Calculated properties

pair of neutral S and Sn atoms in vacuum, lowest electronic state found, classical scattering by the repulsive part of the potential, by centre-of-mass energy by scalar-relativistic r²SCAN (remark: not checked against measurements) → momentum-transport cross section for collisions at 100 eV 4.14 Å², momentum-transport cross section for collisions at 300 eV 2.48 Å², momentum-transport cross section for collisions at 1000 eV 1.31 Å², momentum-transport cross section for collisions at 3000 eV 0.631 Å²
low quartz (SiO₂), P_Si–N_O center, charge +1, spin 1/2, about C1 symmetry, nucleus: N with 1 P at 1.62 Å and 1 Si at 1.75 Å, part of the defect and with the most spin by r²SCAN on HSE06 geometries (remark: in a test radical the isotropic part was over 25% off the all-electron value) → ¹⁴N isotropic hyperfine coupling constant 50.4 MHz, ¹⁴N anisotropic hyperfine constant b (A∥ = a + 2b) 39.4 MHz
first transition state in the aqueous oxidation of the Si-Si bond of SiH2(SiH3)-SiH3 (a cluster model of silicon) by H2O2, 3 further explicit waters, etchant at 1 mol/L, multistep oxidation; at this point: Si-O forms and 2 H transfers by ωB97M-V/SMD//B3LYP-D4 → bond order (Wiberg) of the Si–Si linkage to the departing fragment 0.97, IAO charge on the central Si atom 0.16 e, IAO-derived partial atomic charge on the Si being displaced 0.51 e
bare Ru(0001) slab, reaction HfCp(NMe2)3 → C11H22HfN3* + H* (by C-H scission; HfCp(NMe2)3 = (cyclopentadienyl)tris(dimethylamido)hafnium) at a full inhibitor layer of hexafluoroacetylacetone (enol) (bound by Hhfac → C5HO2F6* + ½ H2; 2.5 per nm²), less one molecule per cell,, 1.57 nm² cell by optB88-vdW//r²SCAN+rVV10 (remark: not checked against measurements; a product has no bond to the surface, and might desorb) → ΔEr for forming the adsorbed products from the non-interacting reactants -2.10 eV
gas-phase reaction SnMe3(OMe) → SnHMe3 + HCHO by ωB97M-V//PBE0-D3(BJ) (remark: not checked against measurements) → molar enthalpy of reaction, Δ_rH_m, at 298 K 116.0 kJ mol⁻¹, Gibbs energy change on reaction at 298 K and 1 bar 75 kJ mol⁻¹, Gibbs energy change on reaction at 500 K and 1 bar 44 kJ mol⁻¹, Gibbs energy change on reaction at 700 K and 1 bar 13 kJ mol⁻¹
pair of neutral H and Cr atoms in vacuum, lowest electronic state found, positive if the Cr end is positive by scalar-relativistic r²SCAN → dipole moment at a separation of 1.2 Å 1.79 D, dipole moment at a separation of 1.3 Å 1.99 D
gas-phase reaction Mg(acac)2(OH2) → Mg(acac)2 + H2O, acac: acetylacetonato by a collision-limit estimate on ωB97M(2)//PBE0-D3(BJ) (remark: not checked against measurements) → upper bound on log10(k∞/s⁻¹) at 200 °C 11.7, upper bound on log10(k∞/s⁻¹) at 300 °C 12.4, upper bound on log10(k∞/s⁻¹) at 400 °C 12.9
amorphous In2O3, O atom (bonded to 3 In; 3.73 Å from the defect) at an O vacancy (charge 0; the missing O was bonded to 3 In; nearest metals In at 1.7 Å, In at 2.1 Å, In at 2.3 Å, In at 3.3 Å and In at 4.0 Å) by HSE06 on r²SCAN geometries (remark: such values missed their lab check; a learned potential made the glass; the structure isn't a minimum in HSE06; it may ionize in a larger cell) → oxygen-17 quadrupolar coupling C_Q 4.71 MHz
HfZrO₄ (#4), Cu_Hf, an ordered alloy by DD-RSH-CAM → r_min(Cu–O), charge state q = +3 1.79 Å, distance of the Cu atom from the lattice site, charge +3 0.93 Å, r_min(Cu–O), charge state q = +1 1.87 Å, distance of the Cu atom from the lattice site, charge +1 0.47 Å, r_min(Cu–O), charge state q = -2 1.99 Å, distance of the Cu atom from the lattice site, charge -2 0.24 Å
NH₃/Nb(110), clean surface, coverage 0.81 per nm², intact by RPBE → shortest N-Nb bond length between adsorbate and surface 2.40 Å
atomic I adsorbed on Si-terminated tetragonal MoSi2(112) by detailed balance with unit sticking on RPBE//rev-vdW-DF2 (remark: the same calculation in rev-vdW-DF2 missed its lab check on binding energies) → log10(k_des/s⁻¹) at 200 °C -10.3, log10(k_des/s⁻¹) at 300 °C -6.1, log10(k_des/s⁻¹) at 400 °C -3.2
Co:ZrO₂ in the antipolar Pbca phase, 6.25 cation% Co, with compensating V_O on 3.12% of O sites, stress-free, one quasi-random Zr30Co2O62 cell by r²SCAN+rVV10 → effective coordination number of Co 5.7, mean interatomic distance from Co to its bonded neighbors 2.135 Å, effective coordination number of Zr 6.7, mean interatomic distance from Zr to its bonded neighbors 2.141 Å, effective coordination number of O 3.4, mean interatomic distance from O to its bonded neighbors 2.140 Å
gaseous IrO2F2⁻, singlet, anion of: difluorodioxoiridium by B2GP-PLYP-D3(BJ)//ωB97X-D3(BJ) → singlet–triplet electronic energy gap (ET − ES) 0.89 eV
Li₂PdIn (#216) by r2SCAN meta-GGA (remark: not checked against measurements) → AFS (sum of spin-up and spin-down) 33.8 Å⁻², mean Fermi velocity vF 9.95 ×10⁵ m/s, g(EF), electronic density of states per atom at the Fermi level 0.353 states/(eV atom)
Zr(SH)⁺ + SH⁻ channel in the electron-impact ion-pair dissociation of gas-phase Zr(SH)₂ by B2GP-PLYP-D3(BJ)//ωB97X-D3(BJ) (remark: not checked against measurements; a ground state's spin is unsure) → thermochemical threshold at 0 K 8.30 eV
polar orthorhombic ZrO₂, Ti_Zr by G0W0 from r²SCAN + r²SCAN relaxation energies (remark: less sure for a partly filled d or f shell; the host's gap may be too narrow; not converged with the cell's size; not checked against measurements) → (0/−) defect level above the top of the valence band 3.94 eV